Calculated properties

At the PBEsol level, ZrTiV10 (C2/m) (remark: doubtful: the cell and its end members may not have kept one structure) shows an enthalpy of mixing ΔH_mix from the Cmmm end members TiV5 and ZrV5 of 4.151 meV/atom.